Calculated properties

Q: What does r²SCAN give for YbAuSb [P6₃mc, hexagonal]?
A: The 450 nm reflectance is 54 %, the 550 nm reflectance is 47 %, the 633 nm reflectance is 43 % and the 650 nm reflectance is 43 %.